DFT results

DFT-r2SCAN predicts that Ti$_{2}$Ir$_{2}$Sn (#127) has a worst-axis resistivity scaling figure of merit ρ$_{0}$ × λ of 43.1 ×10⁻¹⁶ Ω m².

DFT-r2SCAN gives Ta$_{2}$Cr$_{4}$Zn$_{3}$C$_{3}$ (#15) a worst-axis resistivity scaling figure of merit ρ$_{0}$ × λ of 102 ×10⁻¹⁶ Ω m².

DFT-r2SCAN predicts that NiZn$_{6}$ (#63) has a worst-axis resistivity scaling figure of merit ρ$_{0}$ × λ of 20.0 ×10⁻¹⁶ Ω m².

DFT-r2SCAN predicts that MgAg$_{4}$Au$_{5}$ (#123) has a worst-axis resistivity scaling figure of merit ρ$_{0}$ × λ of 11.8 ×10⁻¹⁶ Ω m².

r²SCAN+rVV10 gives Ag5Cl8 (C2/m) a worst-axis resistivity scaling figure of merit ρ$_{0}$ × λ of 516 ×10⁻¹⁶ Ω m² and a charge-current spin polarization P$_{j}$ of -19 %.

DFT-r2SCAN gives Sr$_{5}$PdAu$_{2}$ (#140) a worst-axis resistivity scaling figure of merit ρ$_{0}$ × λ of 38.7 ×10⁻¹⁶ Ω m².

DFT-r2SCAN predicts that Ta4CoNi (P4/mcc) has a worst-axis resistivity scaling figure of merit ρ$_{0}$ × λ of 13.9 ×10⁻¹⁶ Ω m².

DFT-r2SCAN predicts that ScZr$_{2}$Ni$_{3}$ (#123) has a worst-axis resistivity scaling figure of merit ρ$_{0}$ × λ of 11.8 ×10⁻¹⁶ Ω m².